Within r2SCAN meta-GGA, Ba2AgZn4Ge3 (P-4m2) is found to have an electrons per atom (filled shells, Ba 5p) of 6.0, a band centre from the Fermi level (filled shells, Ba 5p) of -13.68 eV, an electrons per atom (filled shells, Ag 4d) of 9.9, a band centre from the Fermi level (filled shells, Ag 4d) of -5.28 eV, an electrons per atom (filled shells, Zn 3d) of 10 and a band centre from the Fermi level (filled shells, Zn 3d) of -7.61 eV.

La10As3Se7 (C2/m) was studied in r2SCAN+rVV10, where its electrons per atom (filled shells, La 5d) equals 2.1, its electrons per atom (filled shells, La 4f) equals 0.2, its band centre from the Fermi level (filled shells, La 4f) equals -2.34 eV, its electrons per atom (filled shells, As 4s) equals 1.5, its band centre from the Fermi level (filled shells, As 4s) equals -10.68 eV and its electrons per atom (filled shells, As 4p) equals 3.7.

Within r2SCAN+rVV10, NiTe (#166) is found to have an electrons per atom (filled shells, Ni 3d) of 8.9, a band centre from the Fermi level (filled shells, Ni 3d) of -1.99 eV, an electrons per atom (filled shells, Te 5s) of 1.8, a band centre from the Fermi level (filled shells, Te 5s) of -11.87 eV, an electrons per atom (filled shells, Te 5p) of 4.3 and a band centre from the Fermi level (filled shells, Te 5p) of -3.71 eV.

Within r2SCAN+rVV10, Mg2CdSeS2 (#36) is found to have an electrons per atom (filled shells, Cd 4d) of 10, a band centre from the valence band top (filled shells, Cd 4d) of -7.16 eV, an electrons per atom (filled shells, Se 4p) of 5.3, a band centre from the valence band top (filled shells, Se 4p) of -1.23 eV, an electrons per atom (filled shells, S 3p) of 5.4 and a band centre from the valence band top (filled shells, S 3p) of -1.73 eV.

LaPuNBr3 (#12) was studied in r2SCAN+rVV10, where its electrons per atom (filled shells, La 5d) equals 1.4, its band centre from the valence band top (filled shells, La 5d) equals -3.56 eV, its electrons per atom (filled shells, La 4f) equals 0.2, its band centre from the valence band top (filled shells, La 4f) equals -2.72 eV, its electrons per atom (filled shells, Pu 6d) equals 1.5 and its band centre from the valence band top (filled shells, Pu 6d) equals -3.56 eV.

YZrCu2Ga2 (P-6m2) was studied in r2SCAN meta-GGA, where its electrons per atom (filled shells, Ga 4s) equals 1.2, its band centre from the Fermi level (filled shells, Ga 4s) equals -6.67 eV, its electrons per atom (filled shells, Ga 4p) equals 2.6 and its band centre from the Fermi level (filled shells, Ga 4p) equals -2.39 eV.

Rb4I3Br (#65) was studied in r2SCAN+rVV10, where its electrons per atom (filled shells, Rb 4p) equals 6.0, its band centre from the valence band top (filled shells, Rb 4p) equals -9.39 eV, its electrons per atom (filled shells, I 5p) equals 5.7, its band centre from the valence band top (filled shells, I 5p) equals -0.48 eV, its electrons per atom (filled shells, Br 4p) equals 5.8 and its band centre from the valence band top (filled shells, Br 4p) equals -0.94 eV.

Ga2Se3 (C2/m) was studied in r2SCAN+rVV10, where its electrons per atom (filled shells, Ga 4s) equals 1.0, its band centre from the valence band top (filled shells, Ga 4s) equals -6.98 eV, its electrons per atom (filled shells, Ga 4p) equals 1.7, its electrons per atom (filled shells, Se 4p) equals 4.4 and its band centre from the valence band top (filled shells, Se 4p) equals -2.65 eV.

Within r2SCAN meta-GGA, Nb4Fe2In5 (#10) is found to have an electrons per atom (filled shells, Nb 4d) of 4.4, a band centre from the Fermi level (filled shells, Nb 4d) of -2.34 eV, an electrons per atom (filled shells, Fe 3d) of 6.7, a band centre from the Fermi level (filled shells, Fe 3d) of -2.44 eV, an electrons per atom (filled shells, In 5s) of 1.0 and a band centre from the Fermi level (filled shells, In 5s) of -6.39 eV.

BaLa2NbN4 (#63) was studied in r2SCAN meta-GGA, where its electrons per atom (filled shells, Nb 4d) equals 3.1, its band centre from the Fermi level (filled shells, Nb 4d) equals -4.91 eV, its electrons per atom (filled shells, N 2p) equals 4.1 and its band centre from the Fermi level (filled shells, N 2p) equals -3.81 eV.

C12H14Br2N2Zn (#15) was studied in r2SCAN+rVV10, where its electrons per atom (filled shells, N 2p) equals 4.1, its band centre from the valence band top (filled shells, N 2p) equals -6.13 eV, its electrons per atom (filled shells, H 1s) equals 0.6, its band centre from the valence band top (filled shells, H 1s) equals -5.82 eV, its electrons per atom (filled shells, Zn 3d) equals 10 and its band centre from the valence band top (filled shells, Zn 3d) equals -5.61 eV.

Within r2SCAN+rVV10, BaSrAuP (#216) is found to have an electrons per atom (filled shells, Ba 5p) of 6.0, a band centre from the valence band top (filled shells, Ba 5p) of -13.25 eV, an electrons per atom (filled shells, Au 5d) of 9.9, a band centre from the valence band top (filled shells, Au 5d) of -3.99 eV, an electrons per atom (filled shells, P 3p) of 4.8 and a band centre from the valence band top (filled shells, P 3p) of -1.19 eV.

BaMg2Ag3 (Cmcm) was studied in r2SCAN meta-GGA, where its electrons per atom (filled shells, Ba 5p) equals 6.0, its band centre from the Fermi level (filled shells, Ba 5p) equals -14.27 eV, its electrons per atom (filled shells, Ag 4d) equals 9.9 and its band centre from the Fermi level (filled shells, Ag 4d) equals -5.07 eV.

NdNiGa4 (#63) was studied in r2SCAN meta-GGA, where its electrons per atom (filled shells, Ga 4p) equals 2.0 and its band centre from the Fermi level (filled shells, Ga 4p) equals -3.51 eV.

SiO2 (#140) was studied in r2SCAN meta-GGA, where its electrons per atom (filled shells, Si 3p) equals 0.9, its band centre from the valence band top (filled shells, Si 3p) equals -4.77 eV, its electrons per atom (filled shells, O 2p) equals 5.2 and its band centre from the valence band top (filled shells, O 2p) equals -2.88 eV.

LaSnGe (Cmcm) was studied in r2SCAN meta-GGA, where its electrons per atom (filled shells, Sn 5p) equals 2.6, its band centre from the Fermi level (filled shells, Sn 5p) equals -2.16 eV, its electrons per atom (filled shells, Ge 4s) equals 1.4, its band centre from the Fermi level (filled shells, Ge 4s) equals -8.04 eV, its electrons per atom (filled shells, Ge 4p) equals 2.7 and its band centre from the Fermi level (filled shells, Ge 4p) equals -2.21 eV.

Sc8Ga2Sn (#12) was studied in r2SCAN meta-GGA, where its electrons per atom (filled shells, Sn 5s) equals 1.4, its band centre from the Fermi level (filled shells, Sn 5s) equals -7.86 eV, its electrons per atom (filled shells, Sn 5p) equals 3.4 and its band centre from the Fermi level (filled shells, Sn 5p) equals -2.59 eV.

Within r2SCAN meta-GGA, TiNiAu (I4mm) is found to have an electrons per atom (filled shells, Ti 3d) of 2.9, a band centre from the Fermi level (filled shells, Ti 3d) of -2.37 eV, an electrons per atom (filled shells, Ni 3d) of 8.9, a band centre from the Fermi level (filled shells, Ni 3d) of -1.89 eV, an electrons per atom (filled shells, Au 5d) of 9.5 and a band centre from the Fermi level (filled shells, Au 5d) of -5.48 eV.

Within r2SCAN meta-GGA, AcAlMoO6 (#149) is found to have an electrons per atom (filled shells, Mo 4d) of 3.3, a band centre from the valence band top (filled shells, Mo 4d) of -4.20 eV, an electrons per atom (filled shells, O 2p) of 4.9 and a band centre from the valence band top (filled shells, O 2p) of -2.12 eV.

Within r2SCAN+rVV10, Cs2LiAs (Cmcm) is found to have an electrons per atom (filled shells, Cs 5p) of 5.9, a band centre from the valence band top (filled shells, Cs 5p) of -9.60 eV, an electrons per atom (filled shells, As 4s) of 1.8, a band centre from the valence band top (filled shells, As 4s) of -8.44 eV, an electrons per atom (filled shells, As 4p) of 4.8 and a band centre from the valence band top (filled shells, As 4p) of -0.43 eV.

Within r2SCAN meta-GGA, Tb4PdGa12 (#229) is found to have an electrons per atom (filled shells, Tb 5d) of 2.4, a band centre from the Fermi level (filled shells, Tb 5d) of -2.77 eV, an electrons per atom (filled shells, Pd 4d) of 9.2, a band centre from the Fermi level (filled shells, Pd 4d) of -3.92 eV, an electrons per atom (filled shells, Ga 4s) of 1.1 and a band centre from the Fermi level (filled shells, Ga 4s) of -6.41 eV.

Within r2SCAN meta-GGA, Hf2TaGa2 (#127) is found to have an electrons per atom (filled shells, Ga 4p) of 2.4 and a band centre from the Fermi level (filled shells, Ga 4p) of -2.54 eV.

Mn2Al3 (P4132) was studied in r2SCAN meta-GGA, where its electrons per atom (filled shells, Mn 3d) equals 5.9, its band centre from the Fermi level (filled shells, Mn 3d) equals -2.57 eV, its electrons per atom (filled shells, Al 3p) equals 2.3 and its band centre from the Fermi level (filled shells, Al 3p) equals -4.32 eV.

Within r2SCAN+rVV10, Hg5Se4S (#160) is found to have an electrons per atom (filled shells, Hg 5d) of 10, a band centre from the Fermi level (filled shells, Hg 5d) of -6.69 eV, an electrons per atom (filled shells, Se 4p) of 5.0, a band centre from the Fermi level (filled shells, Se 4p) of -2.63 eV, an electrons per atom (filled shells, S 3p) of 5.0 and a band centre from the Fermi level (filled shells, S 3p) of -2.98 eV.